{"compound": "MnCoPtNi", "space_group": "Imma", "method": "revPBE", "remark": "doubtful: it includes the strain energy of another functional's geometry", "mixing energy relative to Co2PtNi and Mn2PtNi in the Cmmm structure [meV per atom]": 6.682}